Computed values

## CdBe4S2Se3 (Imm2)
HSE06 results
cell volume per atom: 17.9 A^3/atom